Simulation summary

Within HSE12, Ga substituting for In in InNbO$_4$ in P2/c (1 of 4 replaced) is found to have a calculated width of the largest electronic gap close to E$_F$ of 5.269 eV and a calculated E$_{gap}$ (HOMO-LUMO) of 5.269 eV.